DFT results

Formula  Symmetry  Method  Mean first-shell distance ⟨R⟩ for the As site [angstrom]
InAl4BAs6  No. 8  r2SCAN  2.424